Relaxed structures from a DFT study of InAlP2 (P-4m2) with Cd on 12.5% of the Al sites (1.4×10²¹ cm⁻³); ordered alloy, periodic array of neutral dopants, at the undoped r2SCAN lattice

They can include metastable forms, forms that only their symmetry keeps from distorting, and reference structures, such as a clean host or a free molecule. Many lattices were held, and may come from another functional.

A doped cell (Al7CdIn8P16), relaxed in r2SCAN on the undoped crystal's lattice:
{"group": "I-42m", "cell": {"a": 11.36, "c": 11.388}, "sites": [["Al", "2b", 0, 0, 0.5], ["Al", "4c", 0, 0.5, 0], ["Al", "8i", 0.2472, 0.2472, 0.5018], ["Cd", "2a", 0, 0, 0], ["In", "16j", 0.0009, 0.2516, 0.2504], ["P", "8i", 0.123, 0.123, 0.6154], ["P", "8i", 0.1332, 0.1332, 0.1198], ["P", "16j", 0.1243, 0.3746, 0.8876]]}
